At the r2SCAN level, Sc4CuGaO (Cmcm) shows a real part ε1 of the complex permittivity for 633 nm light of 0.45 and an imaginary dielectric function ε2(633 nm) of 21.
According to r2SCAN, Ca2ZnRhO6 (C2/m) has a formation enthalpy of -1.9 eV per atom.
According to r2SCAN, hexagonal BNi3Zn (P63/mmc) has a 400–700 nm absorption cross section per volume of a sphere in water in the small-particle limit of 24 μm²/μm³ and a 700–1350 nm absorption cross section per volume of a sphere in water in the small-particle limit of 4.9 μm²/μm³.
According to r²SCAN+rVV10, Rb2H2Te (C2/c) has a number of 4p electrons per rubidium atom in filled states of 6.0, an occupied Rb 4p band centre relative to the VBM of -10.92 eV, a number of 1s electrons per hydrogen atom in filled states of 1.0, an occupied H 1s band centre relative to the VBM of -7.03 eV, a number of 5s electrons per tellurium atom in filled states of 1.8 and an occupied Te 5s band centre relative to the VBM of -8.61 eV.